Relaxed structures from a DFT study of interstitial H in amorphous In-Si oxide (In:Si = 14:1)

They can include metastable forms and reference structures, such as a clean host or a free molecule. Learned potentials proposed many of the starting structures, and made any amorphous part.

A periodic cell (HIn56O92Si4, charge +1), relaxed in r2SCAN:
153
Lattice="12.6699 0 0 0 12.6699 0 0 0 12.6699" pbc="T T T"
In 10.857 3.785 0.05
O 10.777 1.666 0.213
In 1.582 3.752 0.207
In 2.979 7.537 0.197
O 8.579 11.035 0.181
In 5.099 4.401 0.287
O 7.223 4.241 0.433
O 8.311 7.119 0.654
O 3.195 10.034 0.722
O 12.484 4.869 0.776
In 7.953 9.137 0.781
O 7.922 1.85 1.069
O 4.095 6.006 1.201
O 12.439 9.91 1.284
O 4.954 2.647 1.433
In 10.645 11.224 1.507
In 1.488 11.002 1.697
In 8.016 5.438 1.841
In 4.957 9.882 1.826
O 12.55 12.523 1.843
O 9.747 4.139 1.916
O 1.732 7.378 1.903
In 12.39 7.953 1.89
O 1.583 2.755 2.003
In 9.804 1.811 2.25
O 9.606 9.538 2.339
O 2.585 0.242 2.624
In 6.628 2.246 2.616
O 10.983 6.688 2.631
O 6.891 9.503 2.577
In 3.428 2.293 2.761
O 9.545 12.451 2.752
O 4.917 11.645 2.936
In 3.189 6.322 3.045
In 11.509 4.709 3.14
O 4.472 8.125 3.1
In 0.519 1.296 3.25
O 11.554 2.578 3.18
O 6.679 4.233 3.369
O 2.558 10.551 3.511
O 7.966 6.578 3.588
In 8.305 10.8 3.645
Si 3.482 11.926 3.579
O 3.505 4.331 3.719
In 9.647 7.861 3.682
O 12.612 8.996 3.827
O 5.152 1.826 4.04
O 8.476 2.189 3.993
O 0.563 5.511 4.108
In 6.438 8.047 4.157
In 8.408 4.237 4.582
O 1.913 2.055 4.738
O 7.263 12.279 4.657
In 3.362 9.063 4.752
O 8.219 9.029 4.892
O 0.242 12.493 4.904
In 5.162 3.778 5.011
O 10.234 4.968 5.005
In 1.745 4.102 5.059
O 2.687 7.073 5.089
In 0.454 7.436 5.097
In 12.175 10.584 5.126
O 3.569 12.388 5.134
O 5.328 9.514 5.249
O 9.989 11.207 5.179
In 8.963 0.559 5.377
O 10.725 7.987 5.453
In 5.565 0.315 5.606
H 11.477 0.906 5.634
O 5.716 6.706 5.741
O 10.743 1.476 5.957
O 1.495 9.472 5.958
O 6.947 4.388 6.105
In 1.737 0.423 6.255
O 3.498 4.575 6.325
In 9.574 9.553 6.496
O 5.165 2.234 6.623
In 10.358 6.299 6.686
O 0.594 3.794 6.791
Si 6.705 5.867 6.79
In 3.869 6.61 6.974
O 12.614 6.915 7.017
O 8.118 6.581 7.083
O 7.812 0.869 7.168
In 5.838 9.607 7.206
O 11.628 10.322 7.201
O 3.624 8.831 7.331
In 11.591 2.685 7.448
Si 2.245 9.761 7.385
O 5.553 11.674 7.354
O 2.459 11.348 7.503
O 7.954 10.017 7.718
O 0.11 0.851 7.805
In 3.422 3.116 7.762
O 2.763 1.226 7.872
O 10.989 4.806 8.02
O 5.688 5.749 8.046
O 10.059 8 8.085
In 6.562 2.291 8.177
In 0.589 5.308 8.282
In 12.04 8.498 8.487
In 7.477 12.001 8.571
O 2.716 6.196 8.684
O 1.374 9.252 8.658
In 11.671 11.855 8.695
In 3.997 12.328 8.707
O 7.769 3.757 8.836
O 6.112 8.395 8.894
In 8.152 7.945 8.95
O 1.783 3.66 9.23
O 10.594 2.522 9.271
O 4.728 3.388 9.334
O 5.778 0.745 9.38
O 9.619 12.158 9.384
In 9.631 4.366 9.616
In 1.184 1.617 9.715
O 0.206 6.866 9.68
In 6.472 4.923 9.935
In 2.268 7.875 9.916
O 11.523 9.995 9.939
O 4.047 10.676 10.022
O 8.339 6.096 10.097
O 12.158 0.398 10.346
In 3.304 4.799 10.348
O 7.197 10.932 10.337
O 2.93 0.596 10.449
In 5.544 9.352 10.649
In 10.049 1.192 10.752
O 8.764 8.698 10.902
In 9.486 10.629 10.871
In 4.649 1.763 11.036
O 3.934 8.063 11.103
O 10.847 5.314 11.203
O 5.069 5.587 11.192
O 8.058 1.081 11.415
O 6.334 2.914 11.406
O 9.092 3.332 11.565
O 0.597 2.374 11.68
In 0 6.393 11.741
In 9.566 6.947 11.7
O 1.264 8.337 11.735
O 1.975 5.671 11.79
In 12.513 9.862 11.8
In 3.318 11.521 11.772
O 3.453 3.332 11.933
In 6.918 12.083 12.081
Si 7.728 2.656 12.248
O 11.063 11.456 12.159
O 4.988 0.045 12.307
O 1.282 11.559 12.251
In 12.581 0.537 12.459
O 11.359 7.874 12.483
O 6.048 9.77 12.642

A periodic cell (HIn56O92Si4, charge +1), relaxed in HSE06:
153
Lattice="12.6699 0 0 0 12.6699 0 0 0 12.6699" pbc="T T T"
In 10.803 3.82 0.076
In 2.969 7.39 0.145
O 10.781 1.698 0.202
In 1.575 3.702 0.187
O 8.545 11.021 0.153
In 5.104 4.372 0.256
O 7.214 4.247 0.462
O 8.323 7.142 0.638
O 12.495 4.839 0.685
O 3.211 10.166 0.731
In 7.931 9.148 0.804
O 7.934 1.878 1.093
O 4.121 5.968 1.202
O 12.482 9.9 1.311
O 4.943 2.667 1.456
In 10.68 11.191 1.532
In 1.506 11.046 1.675
In 8.01 5.466 1.839
In 4.949 9.904 1.811
O 12.563 12.534 1.838
O 9.741 4.176 1.939
O 1.76 7.332 1.886
In 12.434 7.944 1.905
O 1.594 2.767 2.01
In 9.807 1.79 2.248
O 9.599 9.545 2.339
O 2.589 0.26 2.636
In 6.621 2.279 2.608
O 6.88 9.559 2.58
O 11.024 6.699 2.659
O 9.556 12.432 2.719
In 3.427 2.308 2.773
In 3.239 6.328 3.041
O 4.91 11.642 2.961
O 4.48 8.144 3.09
In 0.517 1.313 3.244
O 11.543 2.583 3.167
In 11.464 4.712 3.21
O 6.704 4.236 3.394
O 7.942 6.647 3.531
O 2.547 10.562 3.513
In 8.313 10.826 3.646
Si 3.473 11.93 3.583
O 3.51 4.344 3.743
In 9.648 7.871 3.667
O 12.602 8.981 3.866
O 5.157 1.845 4.038
O 8.49 2.162 4.003
O 0.527 5.487 4.157
In 6.441 8.088 4.15
In 8.403 4.182 4.603
O 1.884 2.064 4.742
In 3.356 9.066 4.732
O 7.278 12.284 4.699
O 8.222 9.059 4.87
O 0.245 12.491 4.913
In 5.166 3.777 5.021
O 10.187 4.978 5.012
In 1.744 4.1 5.073
O 2.692 7.075 5.072
In 0.461 7.421 5.106
In 12.188 10.585 5.146
O 3.563 12.402 5.133
O 9.999 11.221 5.186
O 5.306 9.495 5.272
In 8.968 0.558 5.425
O 10.684 7.975 5.452
In 5.552 0.312 5.585
H 11.477 0.923 5.651
O 5.709 6.711 5.717
O 10.75 1.486 5.982
O 1.522 9.461 5.958
O 6.943 4.406 6.104
In 1.734 0.414 6.253
O 3.496 4.554 6.337
In 9.57 9.553 6.476
O 5.212 2.226 6.619
In 10.342 6.31 6.693
O 0.56 3.809 6.793
Si 6.698 5.89 6.768
In 3.862 6.603 6.963
O 12.601 6.926 7.016
O 8.105 6.601 7.076
O 7.875 0.868 7.23
In 5.83 9.613 7.216
O 11.628 10.332 7.208
O 5.565 11.679 7.344
O 3.631 8.805 7.352
Si 2.261 9.741 7.388
In 11.594 2.685 7.477
O 2.474 11.325 7.505
O 7.953 10.016 7.691
O 0.122 0.849 7.839
O 2.797 1.205 7.827
In 3.446 3.088 7.759
O 10.963 4.819 8.018
O 5.679 5.778 8.023
O 10.059 8.016 8.073
In 6.585 2.273 8.187
In 0.584 5.313 8.267
In 12.033 8.502 8.49
O 1.377 9.224 8.647
In 7.487 11.975 8.566
O 2.703 6.181 8.671
In 11.667 11.843 8.72
In 4.01 12.314 8.694
O 7.747 3.76 8.86
In 8.157 7.968 8.941
O 6.128 8.426 8.906
O 1.787 3.63 9.206
O 10.572 2.551 9.275
O 4.735 3.384 9.323
O 5.781 0.744 9.373
O 9.621 12.145 9.414
In 9.61 4.391 9.616
In 1.188 1.594 9.718
O 0.196 6.847 9.672
In 6.458 4.968 9.896
In 2.252 7.852 9.908
O 11.565 9.996 9.952
O 4.052 10.687 10.031
O 8.319 6.118 10.084
O 12.106 0.413 10.348
In 3.291 4.759 10.327
O 7.184 10.928 10.325
O 2.945 0.594 10.411
In 10.035 1.219 10.74
In 5.515 9.344 10.658
O 8.82 8.709 10.851
In 9.502 10.634 10.895
In 4.658 1.756 11.015
O 3.906 8.053 11.1
O 10.804 5.335 11.206
O 5.046 5.559 11.168
O 8.07 1.098 11.441
O 6.319 2.903 11.45
O 9.074 3.355 11.575
O 0.669 2.287 11.678
In 12.656 6.369 11.727
In 9.57 6.979 11.691
O 1.267 8.295 11.737
O 1.972 5.636 11.761
In 12.531 9.83 11.82
In 3.308 11.55 11.756
O 3.454 3.314 11.919
In 6.922 12.095 12.038
O 11.069 11.407 12.193
O 1.262 11.555 12.216
O 5.002 0.047 12.276
Si 7.724 2.667 12.267
In 12.548 0.511 12.445
O 11.383 7.86 12.499
O 6.033 9.703 12.642

A periodic cell (HIn56O92Si4, charge +1), relaxed in r2SCAN:
153
Lattice="12.6699 0 0 0 12.6699 0 0 0 12.6699" pbc="T T T"
In 10.876 3.759 0.04
O 10.783 1.632 0.139
O 8.668 10.92 0.111
In 2.955 7.639 0.214
In 1.619 3.799 0.266
In 5.042 4.479 0.371
O 8.313 7.054 0.652
O 3.231 10.054 0.726
O 12.487 4.873 0.777
In 7.979 9.063 0.824
O 7.897 1.73 0.968
O 6.987 4.245 0.97
O 4.01 6.083 1.213
O 12.447 9.934 1.197
In 10.663 11.191 1.358
O 4.816 2.668 1.452
In 1.486 11.023 1.701
O 12.552 12.54 1.783
O 9.766 4.078 1.883
O 1.701 7.46 1.923
In 12.344 7.984 1.859
In 4.983 9.946 1.859
O 1.573 2.807 2.064
In 8.104 5.457 2.062
In 9.773 1.758 2.202
O 9.691 9.493 2.297
In 6.634 2.552 2.46
O 2.603 0.259 2.59
O 10.959 6.683 2.588
O 6.93 9.62 2.578
O 9.548 12.371 2.605
In 3.41 2.305 2.88
O 4.934 11.676 3.021
In 11.467 4.702 3.143
In 3.162 6.378 3.064
O 4.487 8.186 3.112
In 0.493 1.306 3.227
O 11.485 2.536 3.235
O 7.891 6.848 3.506
O 2.581 10.565 3.486
In 8.455 10.814 3.557
Si 3.466 11.961 3.593
O 6.928 4.226 3.744
In 9.678 7.857 3.716
O 3.532 4.389 3.759
O 12.6 9.017 3.796
O 8.388 1.901 3.866
O 5.253 1.9 4.042
O 0.524 5.521 4.125
In 6.442 8.129 4.197
O 1.894 2.098 4.74
In 3.343 9.092 4.747
O 0.449 12.367 4.677
O 10.094 5.14 4.87
O 8.283 9.135 4.886
O 7.26 11.975 4.945
In 8.611 3.718 5.003
In 5.207 3.859 5.047
In 1.739 4.146 5.085
O 2.675 7.108 5.098
In 0.43 7.461 5.084
In 12.2 10.614 5.096
O 3.522 12.463 5.136
O 10.015 11.371 5.204
O 5.305 9.465 5.329
In 9.061 0.604 5.493
O 10.751 8.038 5.471
In 5.501 0.443 5.621
O 5.723 6.548 5.73
H 7.322 11.351 5.703
O 1.509 9.497 5.954
O 9.86 2.393 6.145
In 1.621 0.467 6.228
O 6.955 4.233 6.383
O 3.461 4.626 6.37
In 9.556 9.633 6.518
O 4.958 2.278 6.647
In 10.323 6.319 6.638
O 0.579 3.778 6.824
Si 6.711 5.798 6.849
O 7.551 0.903 7.034
In 3.891 6.638 6.988
O 12.598 6.92 7.008
O 8.122 6.546 7.09
O 11.623 10.278 7.138
In 5.761 9.722 7.285
O 5.385 11.768 7.34
O 12.411 0.758 7.359
In 11.48 2.695 7.355
O 3.607 8.885 7.405
Si 2.218 9.807 7.399
O 7.835 10.394 7.431
O 2.372 11.404 7.53
In 3.318 3.16 7.8
O 2.497 1.297 7.973
O 10.94 4.862 8.013
In 6.474 2.422 8.084
O 5.739 5.816 8.148
O 9.978 8.093 8.054
In 0.528 5.312 8.29
In 12.009 8.479 8.454
In 11.707 11.851 8.579
In 7.383 12.147 8.602
O 2.733 6.241 8.696
O 1.33 9.282 8.655
In 3.908 12.414 8.725
O 6.203 8.485 8.89
O 7.795 3.621 9.008
In 8.14 7.779 8.979
O 4.713 3.428 9.345
O 1.768 3.76 9.294
O 9.664 12.17 9.294
O 5.746 0.838 9.357
O 10.79 2.568 9.38
In 9.665 4.323 9.64
O 0.186 6.882 9.673
In 1.257 1.749 9.826
In 2.275 7.918 9.893
O 11.509 9.998 9.883
In 6.504 4.857 10.021
O 4.082 10.73 10.022
O 8.356 6.022 10.143
O 12.366 0.381 10.199
O 7.233 10.94 10.3
In 3.337 4.89 10.372
O 2.987 0.661 10.518
In 10.207 1.092 10.686
In 5.554 9.366 10.657
In 9.483 10.581 10.75
O 8.777 8.642 10.853
In 4.705 1.815 11.088
O 3.946 8.086 11.094
O 10.863 5.292 11.21
O 5.12 5.607 11.247
O 8.143 0.944 11.261
O 6.412 2.928 11.538
O 9.041 3.354 11.637
In 0.008 6.393 11.734
In 9.585 6.918 11.733
O 1.275 8.379 11.699
In 12.551 9.911 11.715
O 0.608 2.406 11.752
O 1.984 5.717 11.814
In 3.376 11.558 11.795
O 3.457 3.386 11.918
O 11.093 11.551 12.014
Si 7.829 2.366 12.103
In 6.964 11.97 12.127
O 1.33 11.566 12.234
O 5.078 0.054 12.311
In 12.637 0.536 12.428
O 11.374 7.884 12.453
O 6.089 9.809 12.649

A periodic cell (HIn56O92Si4, charge +1), relaxed in HSE06:
153
Lattice="12.6699 0 0 0 12.6699 0 0 0 12.6699" pbc="T T T"
O 10.79 1.66 0.108
In 10.822 3.791 0.062
O 8.654 10.917 0.103
In 1.613 3.746 0.244
In 2.943 7.505 0.17
In 5.046 4.45 0.343
O 12.501 4.841 0.676
O 8.332 7.093 0.65
O 3.249 10.163 0.737
In 7.967 9.088 0.849
O 7.916 1.774 0.998
O 6.975 4.269 0.98
O 4.04 6.05 1.217
O 12.482 9.922 1.227
In 10.69 11.172 1.38
O 4.821 2.681 1.474
In 1.505 11.056 1.67
O 12.567 12.549 1.768
O 9.759 4.126 1.903
O 1.732 7.413 1.91
In 12.391 7.971 1.871
In 4.977 9.971 1.852
In 8.085 5.488 2.049
O 1.585 2.808 2.064
In 9.771 1.752 2.208
O 9.683 9.513 2.308
In 6.631 2.577 2.466
O 2.598 0.27 2.604
O 11.002 6.696 2.624
O 6.922 9.67 2.579
O 9.56 12.367 2.585
In 3.409 2.315 2.88
In 3.213 6.378 3.063
O 4.498 8.203 3.103
O 4.906 11.662 3.069
In 0.49 1.314 3.216
O 11.482 2.544 3.196
In 11.415 4.707 3.217
O 7.887 6.89 3.471
O 2.546 10.569 3.495
In 8.459 10.844 3.567
Si 3.432 11.958 3.608
In 9.684 7.876 3.7
O 6.925 4.223 3.754
O 3.532 4.395 3.781
O 12.594 8.988 3.835
O 8.398 1.902 3.877
O 5.238 1.909 4.045
O 0.49 5.491 4.169
In 6.448 8.165 4.189
O 1.859 2.102 4.743
In 3.34 9.091 4.729
O 0.418 12.378 4.692
O 10.057 5.141 4.891
O 8.28 9.161 4.866
In 8.595 3.713 5.011
O 7.252 12.012 4.963
In 5.213 3.852 5.053
In 1.735 4.137 5.097
O 2.68 7.106 5.081
In 0.436 7.432 5.092
In 12.232 10.602 5.112
O 3.485 12.471 5.146
O 10.005 11.389 5.211
O 5.286 9.443 5.344
In 9.068 0.615 5.518
O 10.707 8.032 5.472
In 5.459 0.43 5.593
O 5.715 6.562 5.721
H 7.313 11.388 5.714
O 1.537 9.491 5.958
O 9.881 2.402 6.12
In 1.593 0.474 6.232
O 6.954 4.26 6.373
O 3.459 4.6 6.378
In 9.555 9.638 6.5
In 10.302 6.333 6.647
O 5.015 2.262 6.651
O 0.535 3.798 6.818
Si 6.702 5.819 6.836
In 3.883 6.624 6.98
O 12.586 6.933 7.008
O 7.646 0.89 7.114
O 8.105 6.57 7.095
O 11.621 10.291 7.136
In 5.761 9.718 7.285
O 5.396 11.768 7.317
O 12.413 0.77 7.39
In 11.464 2.702 7.367
O 3.619 8.863 7.42
Si 2.237 9.789 7.405
O 7.835 10.374 7.422
O 2.383 11.383 7.545
In 3.355 3.131 7.796
O 2.518 1.283 7.947
O 10.914 4.888 8.018
O 9.98 8.112 8.045
In 6.508 2.383 8.105
O 5.719 5.834 8.126
In 0.519 5.312 8.275
In 12.006 8.485 8.456
O 1.34 9.245 8.645
In 11.701 11.85 8.594
In 7.401 12.111 8.601
O 2.724 6.224 8.687
In 3.925 12.393 8.711
O 6.218 8.51 8.905
O 7.768 3.648 9.012
In 8.151 7.809 8.977
O 4.722 3.413 9.338
O 1.773 3.727 9.262
O 9.682 12.166 9.335
O 5.756 0.817 9.351
O 10.738 2.597 9.362
In 9.637 4.356 9.639
O 0.177 6.86 9.666
In 1.279 1.716 9.811
In 2.265 7.887 9.889
O 11.551 10.001 9.891
In 6.482 4.901 9.982
O 4.103 10.736 10.031
O 8.329 6.052 10.139
O 12.334 0.405 10.19
O 7.248 10.932 10.294
In 3.319 4.842 10.354
O 3.013 0.649 10.483
In 10.187 1.135 10.673
In 5.533 9.354 10.666
O 8.841 8.656 10.817
In 9.514 10.591 10.777
In 4.721 1.8 11.069
O 3.924 8.083 11.098
O 10.814 5.313 11.213
O 5.089 5.577 11.223
O 8.149 0.952 11.299
O 6.401 2.915 11.565
O 9.022 3.366 11.64
O 0.688 2.324 11.74
In 12.667 6.362 11.717
In 9.589 6.952 11.731
O 1.281 8.341 11.698
In 12.569 9.877 11.736
O 1.988 5.69 11.788
In 3.375 11.574 11.781
O 3.463 3.361 11.911
O 11.11 11.499 12.048
Si 7.823 2.375 12.123
In 6.963 11.957 12.093
O 1.32 11.557 12.197
O 5.092 0.051 12.291
In 12.612 0.51 12.403
O 11.403 7.863 12.473
O 6.087 9.79 12.645

A periodic cell (HIn56O92Si4, charge -1), relaxed in r2SCAN:
153
Lattice="12.6699 0 0 0 12.6699 0 0 0 12.6699" pbc="T T T"
In 10.842 3.803 0.023
O 6.059 9.731 0.001
O 10.749 1.699 0.221
In 1.593 3.759 0.235
In 2.992 7.534 0.184
O 8.599 10.997 0.169
In 5.114 4.42 0.276
O 7.203 4.15 0.618
O 8.284 7.059 0.649
O 3.198 10.113 0.719
O 12.483 4.877 0.753
In 7.952 9.096 0.832
O 7.867 1.725 0.99
O 4.126 6.029 1.201
O 12.482 9.927 1.263
O 4.917 2.708 1.475
In 10.663 11.166 1.457
In 1.494 11.076 1.699
In 4.961 9.958 1.821
O 12.553 12.57 1.821
O 9.778 4.116 1.889
O 1.751 7.382 1.889
In 12.405 7.971 1.88
In 8.056 5.398 1.99
O 1.585 2.825 2.067
In 9.816 1.754 2.199
O 9.627 9.512 2.337
O 2.605 0.286 2.61
In 6.656 2.351 2.564
O 10.99 6.712 2.603
O 6.896 9.629 2.593
O 9.585 12.387 2.682
In 3.433 2.327 2.837
In 3.225 6.349 3.04
O 4.943 11.709 2.955
In 11.489 4.727 3.126
O 4.471 8.187 3.076
O 11.518 2.577 3.249
In 0.504 1.32 3.266
O 7.868 6.822 3.439
O 6.913 4.214 3.549
O 2.598 10.595 3.497
In 8.351 10.861 3.65
Si 3.499 11.982 3.586
O 3.56 4.375 3.743
In 9.646 7.85 3.702
O 8.432 1.98 3.828
O 12.663 9.015 3.802
O 5.211 1.883 4.052
O 0.56 5.529 4.081
In 6.439 8.139 4.157
O 1.913 2.091 4.746
In 3.348 9.079 4.72
O 7.323 12.226 4.813
O 0.401 12.392 4.78
In 8.658 3.767 4.917
O 10.115 5.199 4.854
O 8.257 9.11 4.916
In 5.248 3.824 5.022
In 1.755 4.143 5.057
O 2.705 7.072 5.066
In 0.457 7.447 5.08
In 12.194 10.582 5.136
O 3.587 12.479 5.123
O 10.035 11.333 5.235
O 5.304 9.507 5.285
O 10.761 8.066 5.437
In 9.02 0.591 5.497
In 5.595 0.335 5.616
O 5.723 6.614 5.656
O 1.522 9.43 5.942
O 9.892 2.391 6.049
O 7.012 4.332 6.207
In 1.667 0.447 6.251
O 3.503 4.569 6.335
In 9.59 9.626 6.519
O 5.139 2.237 6.644
In 10.332 6.363 6.639
O 0.532 3.856 6.737
Si 6.732 5.858 6.748
In 3.886 6.595 6.958
O 12.625 6.934 6.999
O 8.108 6.633 7.051
O 7.737 0.85 7.232
In 5.817 9.628 7.243
O 11.631 10.281 7.183
In 11.447 2.754 7.33
O 3.649 8.776 7.348
Si 2.284 9.729 7.362
O 2.587 11.299 7.375
O 5.54 11.681 7.386
O 12.612 0.988 7.642
O 7.943 10.016 7.744
In 3.4 3.092 7.754
O 2.666 1.217 7.895
O 10.948 4.907 7.994
O 5.707 5.802 8.013
O 10.049 8.023 8.067
In 6.54 2.306 8.201
In 0.554 5.305 8.261
In 12.044 8.488 8.47
O 1.401 9.21 8.618
In 7.464 11.996 8.607
O 2.73 6.182 8.68
In 3.952 12.332 8.704
In 11.875 11.804 8.77
O 7.74 3.757 8.896
In 8.15 7.976 8.943
O 6.106 8.415 8.927
O 1.758 3.656 9.206
H 0.952 11.673 9.177
O 10.598 2.641 9.268
O 4.709 3.423 9.32
O 9.664 12.115 9.343
O 5.711 0.772 9.393
In 9.61 4.432 9.596
In 1.122 1.611 9.675
O 0.222 6.854 9.672
In 6.444 4.981 9.902
In 2.29 7.865 9.9
O 11.468 9.879 9.98
O 4.038 10.69 10.03
O 8.317 6.128 10.085
In 3.278 4.787 10.34
O 12.022 0.577 10.37
O 7.183 10.963 10.375
O 2.925 0.643 10.46
In 10.004 1.232 10.629
In 5.553 9.388 10.677
In 9.51 10.616 10.849
O 8.733 8.702 10.908
In 4.648 1.776 11.043
O 3.943 8.086 11.104
O 10.836 5.347 11.192
O 5.051 5.606 11.186
O 8.039 1.123 11.309
O 6.309 2.965 11.445
O 9.044 3.399 11.588
O 0.64 2.391 11.696
In 0 6.402 11.733
In 9.557 6.966 11.719
O 1.283 8.339 11.719
O 1.983 5.683 11.796
In 12.558 9.881 11.772
In 3.305 11.571 11.759
O 3.459 3.352 11.94
O 11.091 11.451 12.125
In 6.975 12.132 12.128
Si 7.714 2.659 12.25
O 1.27 11.604 12.24
O 5.02 0.051 12.313
In 12.539 0.575 12.439
O 11.373 7.88 12.494

A periodic cell (HIn56O92Si4, charge -1), relaxed in HSE06:
153
Lattice="12.6699 0 0 0 12.6699 0 0 0 12.6699" pbc="T T T"
O 6.034 9.651 0.006
In 10.786 3.843 0.055
In 2.984 7.365 0.127
O 8.556 10.992 0.14
O 10.773 1.742 0.244
In 1.58 3.69 0.19
In 5.123 4.39 0.25
O 7.211 4.203 0.586
O 12.504 4.84 0.642
O 8.31 7.098 0.656
O 3.218 10.262 0.734
In 7.931 9.117 0.851
O 7.899 1.797 1.027
O 4.157 5.99 1.207
O 12.523 9.917 1.302
O 4.938 2.724 1.498
In 10.703 11.147 1.499
In 1.511 11.121 1.677
In 4.952 9.973 1.811
O 12.567 12.58 1.816
O 9.777 4.175 1.916
O 1.784 7.336 1.871
In 12.456 7.959 1.897
O 1.602 2.814 2.045
In 8.037 5.421 1.987
In 9.825 1.747 2.205
O 9.617 9.533 2.338
O 2.611 0.3 2.627
In 6.663 2.357 2.587
O 11.038 6.727 2.646
O 6.887 9.672 2.596
O 9.591 12.38 2.664
In 3.438 2.342 2.827
In 3.271 6.355 3.038
O 4.931 11.696 2.991
O 4.479 8.203 3.073
O 11.517 2.589 3.241
In 11.441 4.736 3.214
In 0.505 1.338 3.255
O 7.867 6.861 3.414
O 2.578 10.603 3.508
O 6.925 4.215 3.552
Si 3.484 11.982 3.598
In 9.65 7.874 3.682
In 8.346 10.893 3.654
O 8.445 1.98 3.836
O 3.561 4.383 3.759
O 12.645 8.998 3.846
O 5.201 1.897 4.054
O 0.536 5.513 4.121
In 6.446 8.172 4.154
O 1.883 2.104 4.743
In 3.345 9.083 4.708
O 7.324 12.261 4.825
O 0.388 12.402 4.798
In 8.645 3.754 4.93
O 10.087 5.186 4.886
O 8.256 9.141 4.89
In 5.251 3.822 5.024
In 1.755 4.142 5.069
O 2.711 7.074 5.052
In 0.465 7.433 5.094
O 3.574 12.489 5.13
In 12.212 10.586 5.158
O 10.034 11.348 5.247
O 5.286 9.482 5.309
O 10.712 8.055 5.441
In 9.021 0.594 5.53
In 5.574 0.33 5.599
O 5.719 6.627 5.643
O 1.543 9.419 5.949
O 9.899 2.391 6.05
In 1.658 0.461 6.248
O 7.006 4.355 6.193
O 3.508 4.546 6.34
In 9.586 9.625 6.501
O 5.197 2.228 6.643
O 0.495 3.889 6.725
Si 6.724 5.878 6.732
In 10.315 6.374 6.651
In 3.877 6.586 6.948
O 12.613 6.95 7.002
O 8.096 6.647 7.052
O 11.626 10.29 7.189
O 7.81 0.835 7.298
In 11.436 2.773 7.341
In 5.8 9.622 7.257
O 3.649 8.752 7.371
Si 2.295 9.714 7.372
O 2.6 11.279 7.385
O 5.554 11.678 7.373
O 12.63 1.033 7.671
In 3.438 3.065 7.749
O 7.937 9.999 7.714
O 2.708 1.199 7.85
O 10.928 4.928 8.003
O 5.695 5.821 7.993
O 10.047 8.039 8.064
In 6.573 2.276 8.217
In 0.556 5.31 8.248
In 12.036 8.492 8.476
O 1.398 9.199 8.619
In 7.476 11.951 8.597
O 2.716 6.171 8.666
In 3.969 12.314 8.693
In 11.875 11.79 8.795
O 7.716 3.766 8.909
In 8.152 7.995 8.94
O 6.116 8.436 8.942
H 0.965 11.756 9.149
O 1.768 3.626 9.172
O 10.55 2.662 9.251
O 4.72 3.414 9.312
O 5.719 0.764 9.387
O 9.651 12.087 9.373
In 1.123 1.566 9.645
In 9.587 4.456 9.597
O 0.211 6.838 9.664
In 6.429 5.019 9.87
In 2.27 7.844 9.892
O 11.515 9.887 9.997
O 4.036 10.693 10.04
O 8.292 6.149 10.079
In 3.268 4.741 10.314
O 2.947 0.635 10.415
O 11.957 0.576 10.367
O 7.149 10.941 10.357
In 9.973 1.254 10.598
In 5.516 9.374 10.688
O 8.791 8.711 10.866
In 9.535 10.618 10.88
In 4.657 1.767 11.022
O 3.911 8.068 11.1
O 10.788 5.372 11.197
O 5.025 5.574 11.162
O 8.053 1.13 11.354
O 6.301 2.942 11.478
O 9.041 3.4 11.585
O 0.726 2.277 11.662
In 12.656 6.377 11.717
In 9.556 6.996 11.721
O 1.285 8.291 11.726
In 3.288 11.603 11.739
O 1.981 5.64 11.756
In 12.572 9.841 11.806
O 3.467 3.33 11.931
In 6.964 12.131 12.068
O 11.094 11.399 12.173
O 1.243 11.593 12.205
O 5.028 0.054 12.287
Si 7.716 2.681 12.27
In 12.501 0.549 12.418
O 11.399 7.864 12.517
